Computed values

[PBEsol] cubic CdRh2In in Fm-3m (remark: without LO-TO splitting): ω_max(Γ) = 194 cm^-1